## Au2CeGeZn [I4mm]
r²SCAN results
calculated band gap including spin-orbit coupling: 0.00 eV

## SnTe5Zr4 [C2/m]
HSE results
calculated band gap including spin-orbit coupling: 0.00 eV

## La3Mg3Pd2Pt [P-62m]
r²SCAN results
calculated band gap including spin-orbit coupling: 0.00 eV

## Ir2SbY5 [I4/mcm]
r²SCAN results
calculated band gap including spin-orbit coupling: 0.00 eV

## AlISr [R3m]
HSE results
calculated band gap including spin-orbit coupling: 0.00 eV

## Ce2Pt3Si4Zn [P-4m2]
r²SCAN results
calculated band gap including spin-orbit coupling: 0.00 eV

## Ag5AuSe3 [P-1]
r²SCAN results
calculated band gap including spin-orbit coupling: 0.00 eV

## Fr3Te2Se2 [P-1]
r²SCAN+rVV10 results
calculated band gap including spin-orbit coupling: 0.00 eV

## MnS4SnZn [Imma]
r²SCAN results
calculated band gap including spin-orbit coupling: 0.00 eV

## Np2Rb3Se6Zr [C2/m]
r²SCAN+rVV10 results
calculated band gap including spin-orbit coupling: 0.00 eV

## LaAgSn [P63mc]
HSE results
calculated band gap including spin-orbit coupling: 0.00 eV

## BaSeTe [Amm2]
HSE results
calculated band gap including spin-orbit coupling: 0.00 eV

## AgAuP4 [Cmmm]
HSE results
calculated band gap including spin-orbit coupling: 0.00 eV

## BiKPb [Imm2]
HSE results
calculated band gap including spin-orbit coupling: 0.00 eV

## K2Se4SnZr [P2/m]
r²SCAN+rVV10 results
calculated band gap including spin-orbit coupling: 0.00 eV

## Bi4La5Sb [I4/m]
HSE results
calculated band gap including spin-orbit coupling: 0.00 eV

## Au3Rb2 [Immm]
r²SCAN results
calculated band gap including spin-orbit coupling: 0.00 eV

## Pt3V2Zn [P4/mmm]
r²SCAN results
calculated band gap including spin-orbit coupling: 0.00 eV

## NbSi10W4 [I4/mmm]
r²SCAN results
calculated band gap including spin-orbit coupling: 0.00 eV

## Bi2PdSc6 [P-62m]
r²SCAN results
calculated band gap including spin-orbit coupling: 0.00 eV

## CuPbY [P63mc]
HSE results
calculated band gap including spin-orbit coupling: 0.00 eV

## BTa4Te8 [Pbam]
r²SCAN+rVV10 results
calculated band gap including spin-orbit coupling: 0.00 eV

## BiC2InZr4 [P-6m2]
r²SCAN results
calculated band gap including spin-orbit coupling: 0.00 eV

## Ga5PtY3 [P-62m]
r²SCAN results
calculated band gap including spin-orbit coupling: 0.00 eV

## AuIn2La3MgPt2 [Amm2]
r²SCAN results
calculated band gap including spin-orbit coupling: 0.00 eV

## WPt5Cu2 [I4/mmm]
r²SCAN results
calculated band gap including spin-orbit coupling: 0.00 eV

## AuIrLa2Zn4 [Amm2]
r²SCAN results
calculated band gap including spin-orbit coupling: 0.00 eV

## CsCuPaTe4 [P21/m]
HSE results
calculated band gap including spin-orbit coupling: 0.00 eV

## AuIr2La5 [I4/mcm]
r²SCAN results
calculated band gap including spin-orbit coupling: 0.00 eV

## In3SnSr2Zn4 [P-4m2]
r²SCAN results
calculated band gap including spin-orbit coupling: 0.00 eV

## Au2PdSb4 [C2/m]
r²SCAN results
calculated band gap including spin-orbit coupling: 0.00 eV

## BaCu2Sn [R-3m]
r²SCAN results
calculated band gap including spin-orbit coupling: 0.00 eV